Calculated properties

- orthorhombic BiAu2Ag2In2Sb [Amm2]: r²SCAN (remark: doubtful: the cell and its end members may not have kept one structure) ΔH_mix relative to In2Au4BiSb (Amm2) and In2Ag4BiSb (Amm2) 0.976 meV/atom
- monoclinic Bi2AuAg7In4Sb2 [Cm]: PET-OMAD-S (machine-learned potential) (remark: doubtful: the cell and its end members may not have kept one structure) ΔH_mix relative to In2Au4BiSb (Amm2) and In2Ag4BiSb (Amm2) 0.411 meV/atom